Computed values

r²SCAN predicts that SiTeS [C2/m, No. 12] (remark: with spin-orbit coupling) has an energy above competing phases of 31 meV/atom.
r²SCAN gives the Fe-Ni-Zn compound FeNi4Zn3 [P4/mmm, No. 123] an energy above competing phases of 25 meV/atom, a cohesive energy of 3.65 eV/atom and a states at Fermi level of 0.48 per eV per atom.
r2SCAN+rVV10 gives Cu2MgSnTe4 (copper magnesium tin telluride) [I-4, No. 82] (remark: with spin-orbit coupling) an energy above competing phases of 31 meV/atom.
r2SCAN+rVV10 gives MgHg2Cd2Te5 (magnesium mercury cadmium telluride) [I-4m2, No. 119] an energy above competing phases of 8 meV/atom.
r2SCAN+U+rVV10 predicts that Bi2CuFeO6 (bismuth copper iron oxide) [R3, No. 146] (remark: with spin-orbit coupling) has an energy above competing phases of 56 meV/atom.
r²SCAN predicts that the Sr-Cu-Bi compound SrCuBi [P63/mmc, No. 194] (remark: with spin-orbit coupling) has an energy above competing phases of 52 meV/atom.
r²SCAN gives Bi2FeGaO6 (bismuth iron gallium oxide) [R3, No. 146] (remark: with spin-orbit coupling) an energy above competing phases of 51 meV/atom.
rev-vdW-DF2 predicts that Ga2BiSb (gallium bismuth antimonide) [I-42d, No. 122] (remark: with spin-orbit coupling) has an energy above competing phases of 39 meV/atom.